pyrite-type GeN2 [Pa-3], under biaxial strain of +0.5% in the (001) plane by GW (G0W0@PBEsol) → calculated smallest direct gap 4.076 eV
rhombohedral Ca3Ni8In [R3m], at 20 GPa by SG4 → DOS near EF (about ±0.4 eV) 0.715 states/eV per atom